AuAs2F12 (P-1), O substituting for F (O_F) (site 5 of 6), 1 in 24 by GGA-PBEsol → DOS near EF (about ±0.4 eV) 0.103 states/eV per atom
SnSi2As4 (P-42m), In substituting for Sn (In_Sn), 1 in 4 by GGA-PBEsol → DOS near EF (about ±0.4 eV) 0.225 states/eV per atom
Co6HfTi2Si6 (Fmmm) by r2SCAN+rVV10 → DOS near EF (about ±0.4 eV) 0.510 states/eV per atom
scandium aluminum silicide (ScAl2Si2) (P-3m1) by HSE → DOS near EF (about ±0.4 eV) 0.273 states/eV per atom
Mg4Au2In intermetallic (R-3m), neutral missing Mg atom (V_Mg) (10-fold site), 28-atom cell by revTPSS → DOS near EF (about ±0.4 eV) 0.334 states/eV per atom
calcium yttrium selenide (CaYSe2) (R-3m), P substituting for Se (P_Se), 1 in 14 by DFT-LDA → DOS near EF (about ±0.4 eV) 0.346 states/eV per atom
La2GaAl7 intermetallic (P4mm), neutral missing Al atom (V_Al) (site 3 of 5), 30-atom cell by DFT-LDA (remark: doubtful: the average over energy may be far from the value at the Fermi level itself, and can even change the other way) → DOS near EF (about ±0.4 eV) 0.434 states/eV per atom
LaAuAl6 intermetallic (P4/mmm) by WC → DOS near EF (about ±0.4 eV) 0.330 states/eV per atom
6R-TaSe2 (R3m), Sn substituting for Ta (site 2 of 2), 1 in 8 by rVV10 → DOS near EF (about ±0.4 eV) 0.502 states/eV per atom
zirconium titanium vanadium nitride (ZrTiVN3) (P3m1), C substituting for N (C_N) (next to 3 V and 3 Zr), 8.33% C by LAK (remark: doubtful: the cells may differ in a second way, such as a distortion that only some of them made, so their differences needn't come from the stated change) → DOS near EF (about ±0.4 eV) 0.470 states/eV per atom
Au5Ag6Ga (Immm) by HISS → DOS near EF (about ±0.4 eV) 0.215 states/eV per atom
PdCu3N (copper palladium nitride) (Pm-3m) by BEEF-vdW → DOS near EF (about ±0.4 eV) 0.132 states/eV per atom
α-molybdenum diboride (P6/mmm), N substituting for B (N_B), 1 in 16 by GGA-PBEsol → DOS near EF (about ±0.4 eV) 0.419 states/eV per atom
Mg4Au2Zn intermetallic (R-3m), Sn substituting for Zn (Sn_Zn), 1 in 7 by rev-vdW-DF2 → DOS near EF (about ±0.4 eV) 0.312 states/eV per atom
Mg3Y3Cu2Ga (P-62m), Cd substituting for Mg, 1 in 9 by r2SCAN+D3(BJ)-ATM → DOS near EF (about ±0.4 eV) 0.659 states/eV per atom
iron aluminum silicide (Fe2Al3Si) (Fd-3m) by r²SCAN → DOS near EF (about ±0.4 eV) 0.533 states/eV per atom
manganese hafnium arsenide (MnHfAs2) (P-3m1), P substituting for As (P_As) (next to 6 Hf), 6.25% P by GGA-PBEsol → DOS near EF (about ±0.4 eV) 0.505 states/eV per atom, spin polarization near the Fermi level -8.55 %, total spin moment per cell 25.48 μ_B, largest atomic spin magnetic moment 3.128 μ_B
zirconium titanium molybdenum nitride (Zr2Ti4MoN7) (P-1), neutral missing N atom (V_N) (next to 2 Mo and 4 Ti), 42-atom cell by DFT-LDA → DOS near EF (about ±0.4 eV) 0.370 states/eV per atom
TiMo2Si2C5 (P3m1) by r²SCAN → DOS near EF (about ±0.4 eV) 0.478 states/eV per atom
Ba2AgZn3 intermetallic (Fmmm), Au substituting for Ag (Au_Ag), 1 in 4 by GGA-PBEsol → DOS near EF (about ±0.4 eV) 0.673 states/eV per atom
zirconium vanadium carbide (Zr3V2C5) (C2/m) by EV93 → DOS near EF (about ±0.4 eV) 0.413 states/eV per atom
cadmium palladium oxide (CdPd3O4) (Pm-3n) by HSE → DOS near EF (about ±0.4 eV) 0.054 states/eV per atom
LaCo intermetallic (R-3m), Ni substituting for Co (Ni_Co), 1 in 14 by MS-PBEl → DOS near EF (about ±0.4 eV) 1.343 states/eV per atom
SnGeTe2 (Cmcm) by rVV10 (remark: doubtful: it relaxed to a cell whose proportions differ from the given one's by over 8%) → DOS near EF (about ±0.4 eV) 0.251 states/eV per atom, excess enthalpy over a mechanical mixture of I4/mmm GeTe and I4/mmm SnTe 7.641 meV/atom